First-principles data

Formula	System	Theory	Remark	Segregation energy from a substitutional site in bulk Al3Sc (negative if bound) [eV]
Al on the Sc sublattice at the Σ5 (210)[001] symmetric tilt GB of Cu3Au-type Al$_3$Sc	substituting on the most open Sc site, one antisite atom per 1.12 nm²	DFT-r2SCAN	not checked against measurements	-0.19